1. C40 niobium disilicide in P6222, #180, Sc replacing Nb (ScNb), 11.1% Sc-doped: optB88-vdW electronic DOS in a window of about ±0.4 eV centered on the Fermi energy 0.305 states/eV per atom